{"formula": "ThSe4Br6", "sg": "P-1", "xc": "r2SCAN+rVV10", "Th 6d orbital occupancy per atom": 2.1, "Th 5f orbital occupancy per atom": 0.6, "VBM-referenced center of mass of the occupied Th 5f partial DOS [eV]": -0.98, "Se 4p orbital occupancy per atom": 3.8, "Br 4p orbital occupancy per atom": 5.3, "VBM-referenced center of mass of the occupied Br 4p partial DOS [eV]": -1.35}
{"formula": "La2ZnGa", "sg": "P4/mmm", "xc": "DFT (r2SCAN)", "average volume per atom [A^3/atom]": 26.7}
{"formula": "Cs2Mg2BiP", "sg": "P4mm", "xc": "hybrid DFT (HSE06)", "theoretical lowest direct bandgap [eV]": 1.45, "theoretical fundamental gap including spin–orbit effects [eV]": 0.89, "theoretical minimum vertical band gap in the presence of SOC [eV]": 0.97}
{"formula": "FrRu2O8", "sg": "R-3m", "xc": "DFT (r2SCAN)", "ρ × λ (worst axis) [×10⁻¹⁶ Ω m²]": 82.8, "transport spin polarisation [%]": 100}
{"formula": "Ag2O", "sg": "Cmcm", "xc": "DFT (r2SCAN)", "density-of-states mass of conduction electrons [m₀]": 1.7, "effective conduction band density of states (300 K) [cm⁻³]": 5.7e+19, "energy difference between the first and second conduction bands [eV]": 0.81, "effective mass (holes) [m₀]": 1.0, "valence band DOS mass [m₀]": 2.2, "effective valence band density of states (300 K) [cm⁻³]": 8.1e+19}
{"formula": "Sc2CuAl3", "sg": "Pmm2", "xc": "DFT (r2SCAN)", "absorption cross section per particle volume (C_abs/V) for a small sphere immersed in water, 400 to 700 nm [μm²/μm³]": 18, "absorption cross section per particle volume (C_abs/V) for a small sphere immersed in water, 700 to 1350 nm [μm²/μm³]": 5.4}
{"formula": "Ba2Ta2O7", "sg": "Cmcm", "xc": "DFT (r2SCAN)", "bulk modulus (K) [GPa]": 94.4}
{"formula": "C18H14N4S3", "sg": "C2/c", "xc": "r2SCAN+rVV10 shifted to the HSE06 gap", "refractive index n (λ → ∞)": 2.02, "electronic dielectric constant": 4.09, "index of refraction at 589 nm": 2.25, "long-wavelength Δn": 0.646, "Δn at 589 nm": 0.964, "threshold energy for direct absorption of 1 per micrometer [eV]": 2.50}
{"formula": "Sc2VO4(AsO4)", "sg": "I-4m2", "xc": "DFT (r2SCAN)", "mean Bader charge on scandium atoms [e]": 2.19, "mean Bader charge on vanadium atoms [e]": 2.27, "mean Bader charge on arsenic atoms [e]": 2.85, "mean Bader charge on oxygen atoms [e]": -1.19}
{"formula": "jadarite (NaLiHSiB3O8)", "xc": "DFT (r2SCAN)", "size of the Li NMR quadrupolar coupling C_Q [MHz]": 0.061, "highest pure quadrupole resonance frequency of lithium [MHz]": 0.034, "hydrogen electric field gradient (V_zz) [×10²¹ V/m²]": 3.82, "quadrupole asymmetry parameter for hydrogen": 0.08, "size of the H NMR quadrupolar coupling C_Q [MHz]": 0.264, "highest pure quadrupole resonance frequency of hydrogen [MHz]": 0.203}
{"formula": "Li5PtO4", "sg": "P-1", "xc": "DFT (r2SCAN)", "E_form [eV/atom]": -1.65}
{"formula": "Cs3Ce2ScTe6", "sg": "C2/m", "xc": "r2SCAN+rVV10", "net spin moment [μB/atom]": 0.00}